DFT results

[r2SCAN+rVV10] Li/Ti co-substituted wurtzite AlN with cation-site fractions of 8.33% Li and 16.7% Ti, fully relaxed Al36Ti8Li4N48 supercell, one special quasi-random structure: mean Li charge state from Bader partitioning, positive for electron loss = 0.88 e